Calculations on the Zn<sub>i</sub> defect in α-gallia (R-3c) (defect charge +2, concentration 1e20 cm⁻³, carrier-phonon scattering not included) with r2SCAN + T-matrix and Boltzmann transport (remark: this method missed its lab check on dopants that give free carriers; the defect's scattering is probably a little low) yield a ⟨τ<sub>ph</sub>-def⁻¹⟩ at 1.5 THz of 4.6 ns⁻¹, a ⟨τ<sub>ph</sub>-def⁻¹⟩ at 2 THz of 16 ns⁻¹, a ⟨τ<sub>ph</sub>-def⁻¹⟩ at 3 THz of 180 ns⁻¹, a ⟨τ<sub>ph</sub>-def⁻¹⟩ at 4 THz of 140 ns⁻¹, a ⟨τ<sub>ph</sub>-def⁻¹⟩ at 6 THz of 120 ns⁻¹ and a ⟨τ<sub>ph</sub>-def⁻¹⟩ at 8 THz of 180 ns⁻¹.
With rev-vdW-DF2, we obtain for Sn at one Ti site 4.2 Å deep in the TiN(100) slab (remark: this method missed its lab check on pure metals) an energy to substitute tin for titanium, with solid α-tin and solid titanium as reservoirs of 7.05 eV.
With one-shot HSE06 on r2SCAN+rVV10 orbitals and geometries, we obtain for a free-standing (101) film of 8 cation layers cut from polar orthorhombic (Pca21) Hf0.5Zr0.5O2 (polar axis c, Hf and Zr in alternate planes, with 3 × (O replaced by NH) on each face per 37 Å² cell) (remark: not checked against measurements; includes the effect of the field from its faces' net charge; the bare film is only metastable; it may have no barrier to the lower form; only metastable) a substitution energy relative to the clean slab, per O replaced by NH, with NH<sub>3</sub> as reactant and H<sub>2</sub>O as by-product (negative if exothermic) of 0.863 eV.
Calculations on the recoil ejection of F from the surface of F-modified Al(111) (14.5 F nm⁻² added to the bare surface) (primary knock-on atom F in the topmost position, 1 F–Al bond to the slab, directed along the normal toward vacuum, 0.83 nm² cell, 0 K) with r2SCAN+rVV10 on r2SCAN geometries (remark: the same calculation in r2SCAN missed its lab check on differences between elements' cohesive energies) yield an energy required to fully detach neutral F without re-optimisation of any atomic positions of 7.07 eV.
Calculations on nitrogen vacancy near the HfO<sub>2</sub>/GaN(0001) interface (3.5 Å deep in GaN from interface 2, the N-polar (000-1) face of GaN in contact with HfO<sub>2</sub>, 4-fold Ga coordinated) with HSE06 (remark: one site in one model) yield an integrated spin density in charge state 0 of 1 Bohr magnetons, a d<sub>min</sub>(Ga–Ga) across the vacancy, q = 0 of 2.93 Å and a largest Hirshfeld-projected spin on any one atom, an Ga atom, charge state 0 of 0.24 Bohr magnetons.
With LAK on r2SCAN geometries, we obtain for an O atom (bonded to 1 In and 2 Ga at 1.85 to 2.08 Å) in amorphous In-Ga oxide (In:Ga = 1:5) (defect-free, quenched sample 3) (remark: such values missed their lab check; a learned potential made the glass) an electric quadrupole coupling constant C_Q of the O-17 nucleus of 5.15 MHz.
Calculations on the reaction SiH2Cl* + H* → SiH2* + HCl(g) (elimination from an adsorbed fragment; the group's Cl leaves with the other site's H) at the two atoms of one dimer (Ge-SiH2Cl and Ge-H) on hydrogen-passivated (2×1) reconstruction of the germanium (001) surface, outside the reaction site (cell cross-section 2.56 nm² parallel to the surface) with r2SCAN+rVV10 (remark: not checked against measurements; a lower path may exist) yield an activation barrier relative to the start of the reaction pathway of 2.72 eV.
With HSE06 ΔSCF on r2SCAN+rVV10 geometries, we obtain for a C atom (in C2H5Zn; bonded to 2 H, C and Zn) of reacted ZnEt2 (split into C2H5Zn (on F) and C2H5 (on Al)) on F-covered AlN(0001) (3 F per 4 topmost Al) (surface coverage 1.00 nm⁻²) (remark: its lab check passed, but had no case like this; the slab has an unscreened polarization field; the slab's own field lowers the top's lines by roughly 0.55 eV against the substrate's; other products may be lower) a C 1s core ionization energy (relative to the vacuum level of the surface with no adsorbate, calibrated using one experimental peak) of 288.86 eV.
With r2SCAN + Landauer transport, we obtain for interstitial C at the asymmetric 52.2° grain boundary (3 -4 0)/(2 -11 10) (Σ75) in fcc Ir (site ranked 113 of 160 from the most stable by a learned potential, 0.9 solute atoms per nm²) (remark: this method missed its lab check on pure metals' clean boundaries) a segregation-induced change in GB specific resistance of 0.058 fΩ m², a RA product of 0.645 fΩ m², an average reflection probability R for electrons incident from the (3 -4 0) grain of 56.9 %, an average reflection probability R for electrons incident from the (2 -11 10) grain of 56.3 % and an area-normalised Landauer conductance, G/A of 0.8784 ×10¹⁵ S/m².
With r2SCAN, we obtain for O trapped at a vacancy of Ta in TiTaN2 (I41/amd) (O next to 1 Ti and 2 Ta and 3 N, one Ti atom moved from its own site to a site of Ta) (remark: not checked against measurements; the real crystal is probably full of vacancies, unlike this ideal one; the lone vacancy reconstructs, with one Ti atom moved from its own site to a site of Ta) an interstitial O–vacancy binding energy without zero-point correction (positive = attractive) of 0.80 eV and an E<sub>b</sub> of interstitial O to the vacancy (with ZPE, E<sub>b</sub> > 0 for attraction) of 0.81 eV.
With DD-PBE0 on HSE06 geometries, we obtain for O on As's site next to Se on As's site in zinc-blende GaAs (F-43m) (charge +1, spin 1/2, about Cs symmetry) (remark: this charge is never the stable one) a total spin population on the As atoms of 0.31 electrons, a total spin population on the Ga atoms of 0.55 electrons, a total spin population on the O atoms of 0.08 electrons and a total spin population on the Se atoms of 0.05 electrons.
With transition-state theory on r2SCAN+rVV10, we obtain for the etch step (*N)2SiF2 + PF3(g) → (*N)SiF3 + *N(PF2) (PF3 breaking the Si-N back bond; once the site has reacted with 1 HF; the site also has a dative bond to *NH2) on β-Si<sub>3</sub>N<sub>4</sub>(0001) with NH<sub>2</sub> and NH coverages of 6.0 and 6.0 nm⁻² (computational cell spanning 1.50 nm² in the surface plane) (remark: this method missed its lab check on barriers; other bonds change too) a log10(r/s⁻¹) for barrier crossing per vacant site from the gas at 1 Torr and 25 °C of -29.9, a log10(r/s⁻¹) for barrier crossing per vacant site from the gas at 1 Torr and 250 °C of -16.8, a log10(r/s⁻¹) for barrier crossing per vacant site from the gas at 1 Torr and 600 °C of -9.6, a log₁₀ of the surface reaction rate constant k (s⁻¹) from the adsorbed state at 25 °C of -26.1, a log₁₀ of the surface reaction rate constant k (s⁻¹) from the adsorbed state at 250 °C of -10.2 and a log₁₀ of the surface reaction rate constant k (s⁻¹) from the adsorbed state at 600 °C of -1.7.
With ωB97X-D3(BJ), we obtain for the protolytic elimination of HCl from GeCl<sub>3</sub>OCH<sub>3</sub> + CH<sub>3</sub>OH to form GeCl<sub>2</sub>(OCH<sub>3</sub>)<sub>2</sub> in the gas phase a Δ‡S at 298 K and 1 bar (singlet PES, referenced to separated reactants) of -178.3 J/(mol K) and a vibrational zero-point component of Δ‡H on the singlet PES referenced to the separated reactants of -0.4 kJ/mol.
With HSE06 on r2SCAN geometries, we obtain for an O atom (bonded to 1 In and 3 Zn; 2.64 Å from the defect) at an O vacancy (charge 0; the missing O was bonded to 2 In and 2 Zn; nearest metals In at 1.4 Å, Zn at 1.7 Å, In at 2.6 Å, Zn at 2.7 Å and Zn at 3.0 Å) in amorphous InZnO_x (In/Zn = 1/1) (remark: such values missed their lab check; a learned potential made the glass; it may ionize in a larger cell) an electric quadrupole coupling constant C_Q of the O-17 nucleus of -2.08 MHz.
With ωB97M-V/SMD//B3LYP-D4 with 12 explicit outer waters, we obtain for aqueous [Pt(NO3)(OH)3(H2O)2] (octahedral, singlet, ligand bound by 1 O; ligand, in any protonation state: nitrate) a total intrinsic atomic orbital (IAO) charge on the outer waters of 0.02 e.
With harmonic transition-state theory on r2SCAN+rVV10//rev-vdW-DF2, we obtain for H transfer to the surface (AlH(CH<sub>3</sub>)<sub>2</sub>* → Al(CH<sub>3</sub>)<sub>2</sub>* + H*) on the Al-terminated Al<sub>3</sub>Ta(110) slab with a preadsorbed Br layer of 7.2 atoms nm⁻² (1.4 nm² of surface per periodic cell) (remark: the same calculation in rev-vdW-DF2 missed its lab check on clean surfaces' barriers; the layer has a lower arrangement that the search missed; the barrier may be too high, as the path starts above the reactants' lowest state; the saddle has no imaginary mode on a rigid slab; the surface itself rearranges; counts from the reactant's rearranged layer; the top may be too high, as its layer is in a higher form than the reactant's; may include a further rebuilding of the surface; any barrier to entering the layer is left out) a base-10 logarithm of the reaction probability per incident gas molecule at 300 °C, if not blocked by the layer of -4.4.
With PBEsol, we obtain for the band of the Hf-Cl stretch of Cl bonded to Hf (2 modes per cell) at the reacting site after the step HfCl4 → HfCl3* + Cl* on Pt(111) with no preadsorbed species (cell covering 1.1 square nanometres) (remark: the product may have lower forms) a mean internuclear distance r of the bonds taking part in the stretch of 2.321 Å.
With HSE06 band edges on the r2SCAN+rVV10 line-up, we obtain for a shorted FeCAP made of (001)-oriented Pca21 Hf<sub>0.5</sub>Zr<sub>0.5</sub>O<sub>2</sub> and (0001)-oriented, titanium-terminated TiB<sub>2</sub> electrodes (monodomain ordered-alloy ferroelectric 8 cation layers thick, AlB<sub>2</sub>-type TiB<sub>2</sub> constrained to its in-plane lattice, abrupt interfaces, polarization with respect to Fm-3m fluorite) (remark: this method missed its lab check; a band edge is near the Fermi level in r2SCAN+rVV10, so carriers may spill into the film; electrons in the film probably pin an interface's barrier) an electron Schottky barrier height with polarization pointing toward the interface of 0.56 eV.
Calculations on the N<sub>i</sub> defect in AlCu (C2/m) (unit cell angle β = 125°) with RPBE (remark: not checked against measurements; a lower pair with a displaced host atom isn't counted) yield a defect formation energy relative to the lowest-energy N site at the Cu-rich limit where a native defect becomes spontaneous of 0.12 eV, a defect formation energy relative to the lowest-energy N site at the Al-rich limit where a native defect becomes spontaneous of 0.52 eV and a formation energy relative to the most stable N site, at the midpoint of the chemical potential range of 0.32 eV.
With r2SCAN+rVV10, we obtain for the band of the antisymmetric C-H stretch of CH3 bonded to N (2 modes per cell) at the reacting site after the step O-HfCl3* + Me2NNH2 → O-HfCl2(NHNMe2)* + HCl (earlier: HfCl4 binds at O-H and loses Cl as HCl) on α-cristobalite SiO2(101) with 4.9 single silanols per nm² (1.6 nm² cell) (remark: not checked against measurements; the product may have lower forms) an out-of-plane IR intensity per cell of 2.6 km/mol.
Calculations on the band of the symmetric Mo-O stretch of O bonded to Mo (one mode per cell) at the reacting site after the step O-H* + MoO2Cl2 → O-MoO2Cl* + HCl on Si<sub>0.5</sub>Ge<sub>0.5</sub>(100) with OH on the Si atom and H on the Ge atom of every dimer, alternating sides along the row (cell covering 1.2 square nanometres) with r2SCAN+rVV10 (remark: not checked against measurements; one random arrangement of the alloy; the product may have lower forms) yield an out-of-plane IR intensity per cell of 18 km/mol.
Calculations on vacancy-assisted Li migration in Ti<sub>2</sub>CN (I4<sub>1</sub>/amd) (ordered alloy, substitutional on the Ti site, paired with a Ti vacancy) with optB86b-vdW on r2SCAN geometries (remark: not checked against measurements; activation energies built on it missed their lab check) yield an E<sub>m</sub> (3D) of 3.77 eV and a peak energy of the highest impurity–vacancy exchange step, measured from the most strongly bound impurity–vacancy pair of 1.80 eV.
Calculations on the reaction HI(g) → I(surface) + 1/2 H2(g) on I-covered ZrN(100) at a coverage of 7.2 I atoms/nm², starting from the clean surface (simulation cell with a 0.84 nm² cross-section parallel to the surface) with RPBE//r2SCAN+rVV10 (remark: not checked against measurements) yield a ΔE<sub>r</sub> averaged over coverage from 0 to this value of -1.18 eV.
With r2SCAN+rVV10, we obtain for the Ru<sub>Ge</sub> defect in cristobalite-like germanium diselenide (I-42d) (remark: the spin is unsure) a number of unpaired electrons (q = +1) of 1, a number of unpaired electrons (q = 0) of 0.0, a number of unpaired electrons (q = -3) of 1, an on-site magnetic moment of Ru in the +1 charge state, integrated over the PAW sphere of 0.44 Bohr magnetons and an on-site magnetic moment of Ru in the -3 charge state, integrated over the PAW sphere of 0.62 Bohr magnetons.